Crystal; Symmetry; Case; Method; Remark; Formation energy [eV]
Cd6SSe4Te; Cm, monoclinic; neutral tellurium on the selenium site (TeSe) (site 1 of 4), 36-atom host supercell, chemical potentials taken from the elemental phases; PBEsol+D3(BJ); doubtful: it includes the strain energy of another functional's geometry; 0.5
La3Y5S8; R-3m; neutral S vacancy (next to 3 La and 3 Y), 32-atom cell, from the pure elements; PBEsol; -; 4.5